Computed values

formula	symmetry	case	theory	remark	distance between the Nb-Nb neighbours that the load stretches most (at 7% shear strain) [Å]	distance between the Nb-Nb neighbours that the load stretches most (at 10.5% shear strain) [Å]	distance between the Nb-Nb neighbours that the load stretches most (at 14% shear strain) [Å]	distance between the Nb-Nb neighbours that the load stretches most (at 17.5% shear strain) [Å]	distance between the Nb-Nb neighbours that the load stretches most (at 19.2% shear strain) [Å]	distance between the Nb-Nb neighbours that the load stretches most (at 21% shear strain) [Å]
Nb	Im-3m	in shear on (110) along [1-10], other stresses relaxed	r²SCAN	past the first instability in r2SCAN	3.409	3.466	3.528	3.593	3.626	3.660